First-principles data

1. clean AlN(000-1)-(2×2) surface with Al adatoms, reaction SiH4(g) → SiH3* + H* (dissociative adsorption; SiH3 goes to the Al adatom and H to the N rest atom) at an adatom and the nearest rest atom (bare Al and bare N), periodic surface cell, 1.00 nm²: r2SCAN+rVV10 length of the new Si-Al bond in the product 2.44 Å, length of the new H-N bond in the product 1.02 Å